HSE06+D3 predicts that KSn2Cl5 (I4/mcm) has an E_f of -1.45 eV/atom. hybrid DFT (HSE06) gives Cs2Be2O3 (I213) an E_f of -2.02 eV/atom. DFT-PBE predicts that BaSrAs2 (P212121) has an E_f of -1.02 eV/atom. HSEsol predicts that defect chalcopyrite zinc gallium selenide has an E_f of -0.77 eV/atom. DFT (r2SCAN) gives KMn4AsSe3 (Cmcm) an E_f of -0.90 eV/atom. DFT (r2SCAN) predicts that CaEu4O5 (I4/m) has an E_f of -3.04 eV/atom. optB86b-vdW predicts that Ba2PbBi3Sb2 (Cmmm) has an E_f of -0.52 eV/atom. r2SCAN+rVV10 gives Mn5SbTe8 (P3m1) an E_f of -0.41 eV/atom.